Formula & Symmetry & Case & Method & Remark & Top optical phonon [cm-1] \\
\hline
tetragonal Ga2CuZr & P4/mmm & at 1.5 GPa & DFT-PBEsol & without LO-TO splitting & 260 \\
Cs3RbLi2P2 & Pm & - & DFT-PBEsol & without LO-TO splitting & 501 \\
beta-gallium(III) selenide & Cc & - & DFT-PBEsol & without LO-TO splitting & 279 \\
trigonal NaGeO6I & P312 & - & PET-OMat-S (machine-learned potential) & without LO-TO splitting & 674 \\
tetragonal Sr4PBiO & I4mm & - & SevenNet-l3i5 (machine-learned potential) & without LO-TO splitting & 320 \\
monoclinic NiCuGe3O8 & Cm & biaxially strained by -2.25% in the (100) plane, cell otherwise fixed & DFT-PBEsol & without LO-TO splitting & 742 \\
GaAl3As2PSb & Pm & +1% biaxial strain in the (001) plane, other dimensions held & DFT-HSE06 & without LO-TO splitting & 406 \\
cubic Cu4AgAl & F-43m & - & DFT-PBEsol & without LO-TO splitting & 362 \\
rhombohedral Al8PAs6Sb & R3m & - & DFT-PBEsol & without LO-TO splitting & 434 \\
NbVCu2Ge4 & P4mm & - & DFT-PBEsol & without LO-TO splitting & 280 \\
tetragonal LaSrBa10 & I4/mmm & - & DFT-r2SCAN & without LO-TO splitting & 86 \\
rhombohedral FeLiF6 & R-3 & using the LiOsF6 cell parameters & DFT-HSE06 & without LO-TO splitting & 683 \\
D0a Ni3Nb & - & - & PET-OMAD-S (machine-learned potential) & without LO-TO splitting & 266 \\
monoclinic GaNaSe2S & Cm & - & PET-OMAD-S (machine-learned potential) & without LO-TO splitting & 325 \\
cubic Ni5Sc & F-43m & - & PET-OMat-S (machine-learned potential) & without LO-TO splitting & 392 \\
monoclinic In2Ag2Se3S & Pm & uniaxial strain ∥ [010]: +1% & DFT-PBEsol & without LO-TO splitting & 331 \\
rhombohedral Ti2SiC & R3m & - & PET-OMat-S (machine-learned potential) & without LO-TO splitting & 631 \\
orthorhombic Al2YN3 & Imm2 & - & DFT-r2SCAN & without LO-TO splitting & 715 \\
cubic GaIrGe & F-43m & - & vdW-DF3-opt2 & without LO-TO splitting & 173 \\
trigonal Sn2AuAg2 & P3m1 & at 3 GPa & DFT-r2SCAN & doubtful: the cells may differ in a second way, such as a distortion that only some of them made, so their differences needn't come from the stated change; without LO-TO splitting & 157 \\
L10 PtCo & P4/mmm & - & PET-OMat-S (machine-learned potential) & without LO-TO splitting & 206 \\
monoclinic Ga2Cu2STe3 & C2 & biaxially strained by +2% in the (001) plane, cell otherwise fixed & PET-MAD-S 1.6 (machine-learned potential) & without LO-TO splitting & 270 \\
Sn3Si7 & I-4m2 & +1.5% uniaxial strain along [110] & SevenNet-l3i5 (machine-learned potential) & without LO-TO splitting & 424 \\
tetragonal ZnCdSSe & P-4m2 & - & DFT-PBEsol & without LO-TO splitting & 295 \\
tetragonal Ru2GaV & P4/mmm & - & DFT-HSE06 & without LO-TO splitting & 277 \\
rhombohedral AlIn2ScN4 & R-3m & at 2 GPa & DFT-PBEsol & without LO-TO splitting & 641 \\
tetragonal GaCd2NaSe4 & I-4 & - & DFT-PBEsol & without LO-TO splitting & 237 \\
triclinic Ga2Sr2Si2PN5 & P1 & - & MACE-MPA-0+D3(BJ) (machine-learned potential) & without LO-TO splitting & 777 \\
monoclinic Hf2SSe3 & C2/m & - & PET-MAD-S 1.6+D3(BJ) (machine-learned potential) & without LO-TO splitting & 294 \\
ZrPd2Zn & P63/mmc & - & DFT-PBEsol & without LO-TO splitting & 225 \\
tetragonal SnCs2Cl2I2 & I4/mmm & -0.8% biaxial strain parallel to (100) & DFT-r2SCAN & without LO-TO splitting & 113 \\
PdIn3Zn4 & P4/mmm & - & N12 & without LO-TO splitting & 172 \\